Task: estimate the PW91 result for AlB2As2P in P3m1.
Answer: D(E) averaged from about 0.4 eV below to about 0.4 eV above EF 0.106 states/eV per atom